First-principles data

When VBa2O4 (P2_1/c, monoclinic) is calculated with r2SCAN+U (remark: the magnetic order is undecided), the maximum on-site magnetic moment is 0.69 Bohr magnetons, the μ_0M_s is 0.10 T and the FM stabilisation energy against the most favourable competing order is 0.0 meV per magnetic atom.
When Sr4N2IBr (R-3m) is calculated with r2SCAN, the modulus of elasticity in shear is 29 GPa and the elastic modulus is 73 GPa.
When CdSe (cadmium(II) selenide) (Fm-3m, cubic) is calculated with r2SCAN, the net magnetization is 0.00 Bohr magnetons per atom.
When ordered Hf0.5Ti0.5O2 (P2_12_12, orthorhombic) is calculated with G0W0@r2SCAN, before the exciton, the calculated fundamental gap from G0W0 without electron–hole interaction is 4.53 eV.
When Ni4MnY (F-43m, cubic) is calculated with the RPA on formation and cohesion (on r2SCAN's orbitals), the RPA cohesive energy is 4.30 eV atom⁻¹.
We ran r2SCAN on ordered Hg0.5Zn0.5O (R-3m, rhombohedral) and found that its mean atomic volume is 13.4 Å^3/atom.
We ran r2SCAN on Cu2MnSiSe4 (Pmn21) and found that its net magnetization is 0.00 Bohr magnetons per atom.
We ran the RPA on formation and cohesion (on r2SCAN's orbitals) on ZnBaLiKF6 (F-43m, cubic) and found that its RPA formation energy is -3.282 eV atom⁻¹.
We ran r2SCAN on Co2YSi2 (I4/mmm, tetragonal) and found that its exothermicity of reaction with solid S is 2.77 eV per S atom and its first-step mass gain due to S uptake is 14.6 %.
We ran r2SCAN on chalcopyrite zinc tin diarsenide (I-42d, tetragonal) and found that its net magnetization is 0.00 Bohr magnetons per atom.
We ran r2SCAN on IrO3 (iridium(VI) oxide) (R-3c, rhombohedral) and found that its tensile strain at maximum stress is 64 % and its c-axis ideal tensile strength σ_ideal is 77.2 GPa.
When the epsilon1-tricopper germanide(011) surface (Pmmn, orthorhombic) is calculated with r2SCAN, the γ_surf is 1.11 J/m².